When vaterite LuBO3 (space group C2/c) (temperature: 300, mass of: Lu, mass: 45.0) is calculated with Boltzmann equation in r²SCAN, with Lu's mass set to 45, the share of κ_lat due to interband phonon tunnelling at 300 K (r2SCAN, Boltzmann equation, mass substitution on one element) is 11.84 %, the 4-phonon to total scattering rate ratio τ_4ph⁻¹/τ_tot⁻¹ for heat-carrying modes with one element's mass rescaled (phonon BTE, r2SCAN, 300 K) is 6.1 %, the κ-weighted median phonon MFP at 300 K with mass substitution on one element (Boltzmann transport, r2SCAN meta-GGA) is 51.5 nm, the κL along a at 300 K (BTE, r2SCAN, one element's mass modified) is 6.02 W/m·K, the b-direction κph at 300 K from the Peierls–Boltzmann equation at the r²SCAN level, with one element assigned a different atomic mass is 5.65 W/m·K and the c-axis lattice thermal conductivity at 300 K from the Boltzmann transport equation in r2SCAN with the atomic mass of one element altered is 7.40 W/m·K.
When HgIn2Te4 (space group P-42m) (temperature: 300, mass of: Hg, mass: 89.2) is calculated with Boltzmann equation in r²SCAN+rVV10, with Hg's mass set to 89.2, the share of κ_lat due to interband phonon tunnelling at 300 K (r2SCAN, Boltzmann equation, mass substitution on one element) is 2.93 %, the 4-phonon to total scattering rate ratio τ_4ph⁻¹/τ_tot⁻¹ for heat-carrying modes with one element's mass rescaled (phonon BTE, r2SCAN, 300 K) is 19.8 %, the κ-weighted median phonon MFP at 300 K with mass substitution on one element (Boltzmann transport, r2SCAN meta-GGA) is 35.5 nm, the κL along a at 300 K (BTE, r2SCAN, one element's mass modified) is 2.49 W/m·K, the b-direction κph at 300 K from the Peierls–Boltzmann equation at the r²SCAN level, with one element assigned a different atomic mass is 2.49 W/m·K and the c-axis lattice thermal conductivity at 300 K from the Boltzmann transport equation in r2SCAN with the atomic mass of one element altered is 1.81 W/m·K.
We ran Boltzmann equation in r²SCAN, with Zn's mass set to 28.1 on chalcopyrite ZnGeP2 (space group I-42d) (temperature: 300, mass of: Zn, mass: 28.1) and found that its share of κ_lat due to interband phonon tunnelling at 300 K (r2SCAN, Boltzmann equation, mass substitution on one element) is 0.53 %, its 4-phonon to total scattering rate ratio τ_4ph⁻¹/τ_tot⁻¹ for heat-carrying modes with one element's mass rescaled (phonon BTE, r2SCAN, 300 K) is 6.3 %, its κ-weighted median phonon MFP at 300 K with mass substitution on one element (Boltzmann transport, r2SCAN meta-GGA) is 446.0 nm, its κL along a at 300 K (BTE, r2SCAN, one element's mass modified) is 42.57 W/m·K, its b-direction κph at 300 K from the Peierls–Boltzmann equation at the r²SCAN level, with one element assigned a different atomic mass is 42.57 W/m·K and its c-axis lattice thermal conductivity at 300 K from the Boltzmann transport equation in r2SCAN with the atomic mass of one element altered is 45.94 W/m·K.
We ran Boltzmann equation in r²SCAN+rVV10, with Be's mass set to 5 on Be5Te4Se (space group R3m) (temperature: 300, mass of: Be, mass: 5.0) and found that its share of κ_lat due to interband phonon tunnelling at 300 K (r2SCAN, Boltzmann equation, mass substitution on one element) is 0.31 %, its 4-phonon to total scattering rate ratio τ_4ph⁻¹/τ_tot⁻¹ for heat-carrying modes with one element's mass rescaled (phonon BTE, r2SCAN, 300 K) is 5.2 %, its κ-weighted median phonon MFP at 300 K with mass substitution on one element (Boltzmann transport, r2SCAN meta-GGA) is 154.5 nm, its κL along a at 300 K (BTE, r2SCAN, one element's mass modified) is 52.69 W/m·K, its b-direction κph at 300 K from the Peierls–Boltzmann equation at the r²SCAN level, with one element assigned a different atomic mass is 52.69 W/m·K and its c-axis lattice thermal conductivity at 300 K from the Boltzmann transport equation in r2SCAN with the atomic mass of one element altered is 36.99 W/m·K.
When HgZn3Se4 (space group P-43m) (temperature: 300, grain: 50, mass of: Hg, mass: 65.4) is calculated with Boltzmann equation in r²SCAN+rVV10, with Hg's mass set to 65.4, the share of κ_lat due to interband phonon tunnelling at 300 K (r2SCAN, Boltzmann equation, mass substitution on one element) is 3.90 %, the 4-phonon to total scattering rate ratio τ_4ph⁻¹/τ_tot⁻¹ for heat-carrying modes with one element's mass rescaled (phonon BTE, r2SCAN, 300 K) is 27.9 %, the κ-weighted median phonon MFP at 300 K with mass substitution on one element (Boltzmann transport, r2SCAN meta-GGA) is 36.7 nm, the κL along a at 300 K (BTE, r2SCAN, one element's mass modified) is 4.59 W/m·K, the b-direction κph at 300 K from the Peierls–Boltzmann equation at the r²SCAN level, with one element assigned a different atomic mass is 4.59 W/m·K and the c-axis lattice thermal conductivity at 300 K from the Boltzmann transport equation in r2SCAN with the atomic mass of one element altered is 4.59 W/m·K.
When CsBaP (space group Pnma) (temperature: 300, mass of: Cs, mass: 300.0) is calculated with Boltzmann equation in r²SCAN+rVV10, with Cs's mass set to 300, the share of κ_lat due to interband phonon tunnelling at 300 K (r2SCAN, Boltzmann equation, mass substitution on one element) is 5.77 %, the 4-phonon to total scattering rate ratio τ_4ph⁻¹/τ_tot⁻¹ for heat-carrying modes with one element's mass rescaled (phonon BTE, r2SCAN, 300 K) is 14.8 %, the κ-weighted median phonon MFP at 300 K with mass substitution on one element (Boltzmann transport, r2SCAN meta-GGA) is 44.8 nm, the κL along a at 300 K (BTE, r2SCAN, one element's mass modified) is 0.96 W/m·K, the b-direction κph at 300 K from the Peierls–Boltzmann equation at the r²SCAN level, with one element assigned a different atomic mass is 1.36 W/m·K and the c-axis lattice thermal conductivity at 300 K from the Boltzmann transport equation in r2SCAN with the atomic mass of one element altered is 1.19 W/m·K.
When RaPo (space group Fm-3m) (temperature: 300, mass of: Ra, mass: 90.0) is calculated with Boltzmann equation in r²SCAN+rVV10, with Ra's mass set to 90, the share of κ_lat due to interband phonon tunnelling at 300 K (r2SCAN, Boltzmann equation, mass substitution on one element) is 1.00 %, the 4-phonon to total scattering rate ratio τ_4ph⁻¹/τ_tot⁻¹ for heat-carrying modes with one element's mass rescaled (phonon BTE, r2SCAN, 300 K) is 14.0 %, the κ-weighted median phonon MFP at 300 K with mass substitution on one element (Boltzmann transport, r2SCAN meta-GGA) is 30.9 nm, the κL along a at 300 K (BTE, r2SCAN, one element's mass modified) is 5.18 W/m·K, the b-direction κph at 300 K from the Peierls–Boltzmann equation at the r²SCAN level, with one element assigned a different atomic mass is 5.18 W/m·K and the c-axis lattice thermal conductivity at 300 K from the Boltzmann transport equation in r2SCAN with the atomic mass of one element altered is 5.18 W/m·K.
We ran Boltzmann equation in r²SCAN+rVV10, with Hg's mass set to 112.4 on Cs2HgCd4SnSe8 (space group C2/c) (temperature: 300, mass of: Hg, mass: 112.4) and found that its share of κ_lat due to interband phonon tunnelling at 300 K (r2SCAN, Boltzmann equation, mass substitution on one element) is 61.24 %, its 4-phonon to total scattering rate ratio τ_4ph⁻¹/τ_tot⁻¹ for heat-carrying modes with one element's mass rescaled (phonon BTE, r2SCAN, 300 K) is 30.9 %, its κ-weighted median phonon MFP at 300 K with mass substitution on one element (Boltzmann transport, r2SCAN meta-GGA) is 2.6 nm, its κL along a at 300 K (BTE, r2SCAN, one element's mass modified) is 0.29 W/m·K, its b-direction κph at 300 K from the Peierls–Boltzmann equation at the r²SCAN level, with one element assigned a different atomic mass is 0.30 W/m·K and its c-axis lattice thermal conductivity at 300 K from the Boltzmann transport equation in r2SCAN with the atomic mass of one element altered is 0.23 W/m·K.
We ran Boltzmann equation in r²SCAN+rVV10, with Hg's mass set to 112.4 on HgCdS2 (space group P-4m2) (temperature: 300, mass of: Hg, mass: 112.4) and found that its share of κ_lat due to interband phonon tunnelling at 300 K (r2SCAN, Boltzmann equation, mass substitution on one element) is 9.95 %, its 4-phonon to total scattering rate ratio τ_4ph⁻¹/τ_tot⁻¹ for heat-carrying modes with one element's mass rescaled (phonon BTE, r2SCAN, 300 K) is 52.1 %, its κ-weighted median phonon MFP at 300 K with mass substitution on one element (Boltzmann transport, r2SCAN meta-GGA) is 5.3 nm, its κL along a at 300 K (BTE, r2SCAN, one element's mass modified) is 1.24 W/m·K, its b-direction κph at 300 K from the Peierls–Boltzmann equation at the r²SCAN level, with one element assigned a different atomic mass is 1.24 W/m·K and its c-axis lattice thermal conductivity at 300 K from the Boltzmann transport equation in r2SCAN with the atomic mass of one element altered is 1.05 W/m·K.
When andalusite (Al2SiO5) (temperature: 300, mass of: O, mass: 4.0) is calculated with Boltzmann equation in r²SCAN, with O's mass set to 4, the share of κ_lat due to interband phonon tunnelling at 300 K (r2SCAN, Boltzmann equation, mass substitution on one element) is 2.69 %, the 4-phonon to total scattering rate ratio τ_4ph⁻¹/τ_tot⁻¹ for heat-carrying modes with one element's mass rescaled (phonon BTE, r2SCAN, 300 K) is 6.0 %, the κ-weighted median phonon MFP at 300 K with mass substitution on one element (Boltzmann transport, r2SCAN meta-GGA) is 114.0 nm, the κL along a at 300 K (BTE, r2SCAN, one element's mass modified) is 14.24 W/m·K, the b-direction κph at 300 K from the Peierls–Boltzmann equation at the r²SCAN level, with one element assigned a different atomic mass is 21.57 W/m·K and the c-axis lattice thermal conductivity at 300 K from the Boltzmann transport equation in r2SCAN with the atomic mass of one element altered is 25.54 W/m·K.
When NaCaTmS3 (space group Imm2) (temperature: 300, mass of: Ca, mass: 173.0) is calculated with Boltzmann equation in r²SCAN+rVV10, with Ca's mass set to 173, the share of κ_lat due to interband phonon tunnelling at 300 K (r2SCAN, Boltzmann equation, mass substitution on one element) is 1.60 %, the 4-phonon to total scattering rate ratio τ_4ph⁻¹/τ_tot⁻¹ for heat-carrying modes with one element's mass rescaled (phonon BTE, r2SCAN, 300 K) is 8.3 %, the κ-weighted median phonon MFP at 300 K with mass substitution on one element (Boltzmann transport, r2SCAN meta-GGA) is 58.1 nm, the κL along a at 300 K (BTE, r2SCAN, one element's mass modified) is 7.02 W/m·K, the b-direction κph at 300 K from the Peierls–Boltzmann equation at the r²SCAN level, with one element assigned a different atomic mass is 7.56 W/m·K and the c-axis lattice thermal conductivity at 300 K from the Boltzmann transport equation in r2SCAN with the atomic mass of one element altered is 4.33 W/m·K.
We ran Boltzmann equation in r²SCAN, with Sn's mass set to 28.1 on HfSnO4 (space group Cmmm) (temperature: 300, mass of: Sn, mass: 28.1) and found that its share of κ_lat due to interband phonon tunnelling at 300 K (r2SCAN, Boltzmann equation, mass substitution on one element) is 0.77 %, its 4-phonon to total scattering rate ratio τ_4ph⁻¹/τ_tot⁻¹ for heat-carrying modes with one element's mass rescaled (phonon BTE, r2SCAN, 300 K) is 4.0 %, its κ-weighted median phonon MFP at 300 K with mass substitution on one element (Boltzmann transport, r2SCAN meta-GGA) is 60.8 nm, its κL along a at 300 K (BTE, r2SCAN, one element's mass modified) is 25.33 W/m·K, its b-direction κph at 300 K from the Peierls–Boltzmann equation at the r²SCAN level, with one element assigned a different atomic mass is 27.66 W/m·K and its c-axis lattice thermal conductivity at 300 K from the Boltzmann transport equation in r2SCAN with the atomic mass of one element altered is 52.36 W/m·K.
We ran Boltzmann equation in r²SCAN, with S's mass set to 127.6 on Ba2HgS3 (space group Pnma) (temperature: 300, mass of: S, mass: 127.6) and found that its share of κ_lat due to interband phonon tunnelling at 300 K (r2SCAN, Boltzmann equation, mass substitution on one element) is 16.99 %, its 4-phonon to total scattering rate ratio τ_4ph⁻¹/τ_tot⁻¹ for heat-carrying modes with one element's mass rescaled (phonon BTE, r2SCAN, 300 K) is 8.3 %, its κ-weighted median phonon MFP at 300 K with mass substitution on one element (Boltzmann transport, r2SCAN meta-GGA) is 17.4 nm, its κL along a at 300 K (BTE, r2SCAN, one element's mass modified) is 0.75 W/m·K, its b-direction κph at 300 K from the Peierls–Boltzmann equation at the r²SCAN level, with one element assigned a different atomic mass is 1.12 W/m·K and its c-axis lattice thermal conductivity at 300 K from the Boltzmann transport equation in r2SCAN with the atomic mass of one element altered is 0.61 W/m·K.
When Zn2InPS2 (space group Imm2) (temperature: 300, mass of: Zn, mass: 112.4) is calculated with Boltzmann equation in r²SCAN+rVV10, with Zn's mass set to 112.4, the share of κ_lat due to interband phonon tunnelling at 300 K (r2SCAN, Boltzmann equation, mass substitution on one element) is 0.00 %, the 4-phonon to total scattering rate ratio τ_4ph⁻¹/τ_tot⁻¹ for heat-carrying modes with one element's mass rescaled (phonon BTE, r2SCAN, 300 K) is 16.0 %, the κ-weighted median phonon MFP at 300 K with mass substitution on one element (Boltzmann transport, r2SCAN meta-GGA) is 257.2 nm, the κL along a at 300 K (BTE, r2SCAN, one element's mass modified) is 17.10 W/m·K, the b-direction κph at 300 K from the Peierls–Boltzmann equation at the r²SCAN level, with one element assigned a different atomic mass is 19.39 W/m·K and the c-axis lattice thermal conductivity at 300 K from the Boltzmann transport equation in r2SCAN with the atomic mass of one element altered is 17.19 W/m·K.
When AgBeAuSiTe4 (space group I-4) (temperature: 300, mass of: Au, mass: 107.9) is calculated with Boltzmann equation in r²SCAN, with Au's mass set to 107.9, the share of κ_lat due to interband phonon tunnelling at 300 K (r2SCAN, Boltzmann equation, mass substitution on one element) is 17.50 %, the 4-phonon to total scattering rate ratio τ_4ph⁻¹/τ_tot⁻¹ for heat-carrying modes with one element's mass rescaled (phonon BTE, r2SCAN, 300 K) is 29.1 %, the κ-weighted median phonon MFP at 300 K with mass substitution on one element (Boltzmann transport, r2SCAN meta-GGA) is 19.0 nm, the κL along a at 300 K (BTE, r2SCAN, one element's mass modified) is 0.73 W/m·K, the b-direction κph at 300 K from the Peierls–Boltzmann equation at the r²SCAN level, with one element assigned a different atomic mass is 0.73 W/m·K and the c-axis lattice thermal conductivity at 300 K from the Boltzmann transport equation in r2SCAN with the atomic mass of one element altered is 0.54 W/m·K.
We ran Boltzmann equation in r²SCAN, with La's mass set to 300 on LaIr4Ge3P9 (space group R3) (temperature: 300, mass of: La, mass: 300.0) and found that its share of κ_lat due to interband phonon tunnelling at 300 K (r2SCAN, Boltzmann equation, mass substitution on one element) is 0.89 %, its 4-phonon to total scattering rate ratio τ_4ph⁻¹/τ_tot⁻¹ for heat-carrying modes with one element's mass rescaled (phonon BTE, r2SCAN, 300 K) is 2.5 %, its κ-weighted median phonon MFP at 300 K with mass substitution on one element (Boltzmann transport, r2SCAN meta-GGA) is 85.4 nm, its κL along a at 300 K (BTE, r2SCAN, one element's mass modified) is 12.01 W/m·K, its b-direction κph at 300 K from the Peierls–Boltzmann equation at the r²SCAN level, with one element assigned a different atomic mass is 12.01 W/m·K and its c-axis lattice thermal conductivity at 300 K from the Boltzmann transport equation in r2SCAN with the atomic mass of one element altered is 12.76 W/m·K.
When HoYO2(O2) (space group Cm) (temperature: 300, mass of: Ho, mass: 88.9) is calculated with Boltzmann equation in r²SCAN, with Ho's mass set to 88.9, the share of κ_lat due to interband phonon tunnelling at 300 K (r2SCAN, Boltzmann equation, mass substitution on one element) is 1.13 %, the 4-phonon to total scattering rate ratio τ_4ph⁻¹/τ_tot⁻¹ for heat-carrying modes with one element's mass rescaled (phonon BTE, r2SCAN, 300 K) is 3.7 %, the κ-weighted median phonon MFP at 300 K with mass substitution on one element (Boltzmann transport, r2SCAN meta-GGA) is 40.6 nm, the κL along a at 300 K (BTE, r2SCAN, one element's mass modified) is 18.47 W/m·K, the b-direction κph at 300 K from the Peierls–Boltzmann equation at the r²SCAN level, with one element assigned a different atomic mass is 18.35 W/m·K and the c-axis lattice thermal conductivity at 300 K from the Boltzmann transport equation in r2SCAN with the atomic mass of one element altered is 15.77 W/m·K.
We ran Boltzmann equation in r²SCAN, with Ga's mass set to 27 on GaAlO3 (space group R-3) (temperature: 300, mass of: Ga, mass: 27.0) and found that its share of κ_lat due to interband phonon tunnelling at 300 K (r2SCAN, Boltzmann equation, mass substitution on one element) is 2.85 %, its 4-phonon to total scattering rate ratio τ_4ph⁻¹/τ_tot⁻¹ for heat-carrying modes with one element's mass rescaled (phonon BTE, r2SCAN, 300 K) is 4.2 %, its κ-weighted median phonon MFP at 300 K with mass substitution on one element (Boltzmann transport, r2SCAN meta-GGA) is 42.6 nm, its κL along a at 300 K (BTE, r2SCAN, one element's mass modified) is 23.70 W/m·K, its b-direction κph at 300 K from the Peierls–Boltzmann equation at the r²SCAN level, with one element assigned a different atomic mass is 23.70 W/m·K and its c-axis lattice thermal conductivity at 300 K from the Boltzmann transport equation in r2SCAN with the atomic mass of one element altered is 23.37 W/m·K.
We ran Boltzmann equation in r²SCAN, with Pt's mass set to 75 on CaPtO3 (space group Cmcm) (temperature: 300, mass of: Pt, mass: 75.0) and found that its share of κ_lat due to interband phonon tunnelling at 300 K (r2SCAN, Boltzmann equation, mass substitution on one element) is 1.01 %, its 4-phonon to total scattering rate ratio τ_4ph⁻¹/τ_tot⁻¹ for heat-carrying modes with one element's mass rescaled (phonon BTE, r2SCAN, 300 K) is 5.8 %, its κ-weighted median phonon MFP at 300 K with mass substitution on one element (Boltzmann transport, r2SCAN meta-GGA) is 30.7 nm, its κL along a at 300 K (BTE, r2SCAN, one element's mass modified) is 44.70 W/m·K, its b-direction κph at 300 K from the Peierls–Boltzmann equation at the r²SCAN level, with one element assigned a different atomic mass is 13.62 W/m·K and its c-axis lattice thermal conductivity at 300 K from the Boltzmann transport equation in r2SCAN with the atomic mass of one element altered is 20.93 W/m·K.
We ran Boltzmann equation in r²SCAN, with Si's mass set to 178.5 on phenakite (Be2SiO4) (temperature: 300, mass of: Si, mass: 178.5) and found that its share of κ_lat due to interband phonon tunnelling at 300 K (r2SCAN, Boltzmann equation, mass substitution on one element) is 1.00 %, its 4-phonon to total scattering rate ratio τ_4ph⁻¹/τ_tot⁻¹ for heat-carrying modes with one element's mass rescaled (phonon BTE, r2SCAN, 300 K) is 1.9 %, its κ-weighted median phonon MFP at 300 K with mass substitution on one element (Boltzmann transport, r2SCAN meta-GGA) is 422.0 nm, its κL along a at 300 K (BTE, r2SCAN, one element's mass modified) is 40.07 W/m·K, its b-direction κph at 300 K from the Peierls–Boltzmann equation at the r²SCAN level, with one element assigned a different atomic mass is 40.07 W/m·K and its c-axis lattice thermal conductivity at 300 K from the Boltzmann transport equation in r2SCAN with the atomic mass of one element altered is 53.84 W/m·K.
We ran Boltzmann equation in r²SCAN, with Ga's mass set to 114.8 on alpha-CuGaO2 (temperature: 300, mass of: Ga, mass: 114.8) and found that its share of κ_lat due to interband phonon tunnelling at 300 K (r2SCAN, Boltzmann equation, mass substitution on one element) is 0.45 %, its 4-phonon to total scattering rate ratio τ_4ph⁻¹/τ_tot⁻¹ for heat-carrying modes with one element's mass rescaled (phonon BTE, r2SCAN, 300 K) is 14.2 %, its κ-weighted median phonon MFP at 300 K with mass substitution on one element (Boltzmann transport, r2SCAN meta-GGA) is 155.6 nm, its κL along a at 300 K (BTE, r2SCAN, one element's mass modified) is 21.61 W/m·K, its b-direction κph at 300 K from the Peierls–Boltzmann equation at the r²SCAN level, with one element assigned a different atomic mass is 21.61 W/m·K and its c-axis lattice thermal conductivity at 300 K from the Boltzmann transport equation in r2SCAN with the atomic mass of one element altered is 38.72 W/m·K.
When Co4Sn6Te3S3 (space group R-3) (temperature: 300, mass of: S, mass: 127.6) is calculated with Boltzmann equation in r²SCAN, with S's mass set to 127.6, the share of κ_lat due to interband phonon tunnelling at 300 K (r2SCAN, Boltzmann equation, mass substitution on one element) is 23.97 %, the 4-phonon to total scattering rate ratio τ_4ph⁻¹/τ_tot⁻¹ for heat-carrying modes with one element's mass rescaled (phonon BTE, r2SCAN, 300 K) is 19.9 %, the κ-weighted median phonon MFP at 300 K with mass substitution on one element (Boltzmann transport, r2SCAN meta-GGA) is 10.1 nm, the κL along a at 300 K (BTE, r2SCAN, one element's mass modified) is 0.88 W/m·K, the b-direction κph at 300 K from the Peierls–Boltzmann equation at the r²SCAN level, with one element assigned a different atomic mass is 0.88 W/m·K and the c-axis lattice thermal conductivity at 300 K from the Boltzmann transport equation in r2SCAN with the atomic mass of one element altered is 0.95 W/m·K.
We ran Boltzmann equation in r²SCAN+rVV10, with Zn's mass set to 9 on Zn4GeTe5 (space group P3m1) (temperature: 300, mass of: Zn, mass: 9.0) and found that its share of κ_lat due to interband phonon tunnelling at 300 K (r2SCAN, Boltzmann equation, mass substitution on one element) is 2.66 %, its 4-phonon to total scattering rate ratio τ_4ph⁻¹/τ_tot⁻¹ for heat-carrying modes with one element's mass rescaled (phonon BTE, r2SCAN, 300 K) is 13.4 %, its κ-weighted median phonon MFP at 300 K with mass substitution on one element (Boltzmann transport, r2SCAN meta-GGA) is 30.2 nm, its κL along a at 300 K (BTE, r2SCAN, one element's mass modified) is 5.85 W/m·K, its b-direction κph at 300 K from the Peierls–Boltzmann equation at the r²SCAN level, with one element assigned a different atomic mass is 5.85 W/m·K and its c-axis lattice thermal conductivity at 300 K from the Boltzmann transport equation in r2SCAN with the atomic mass of one element altered is 2.43 W/m·K.
We ran Boltzmann equation in r²SCAN+rVV10, with Si's mass set to 65.4 on chalcopyrite ZnSiAs2 (space group I-42d) (temperature: 300, mass of: Si, mass: 65.4) and found that its share of κ_lat due to interband phonon tunnelling at 300 K (r2SCAN, Boltzmann equation, mass substitution on one element) is 0.88 %, its 4-phonon to total scattering rate ratio τ_4ph⁻¹/τ_tot⁻¹ for heat-carrying modes with one element's mass rescaled (phonon BTE, r2SCAN, 300 K) is 8.4 %, its κ-weighted median phonon MFP at 300 K with mass substitution on one element (Boltzmann transport, r2SCAN meta-GGA) is 286.3 nm, its κL along a at 300 K (BTE, r2SCAN, one element's mass modified) is 23.03 W/m·K, its b-direction κph at 300 K from the Peierls–Boltzmann equation at the r²SCAN level, with one element assigned a different atomic mass is 23.03 W/m·K and its c-axis lattice thermal conductivity at 300 K from the Boltzmann transport equation in r2SCAN with the atomic mass of one element altered is 22.48 W/m·K.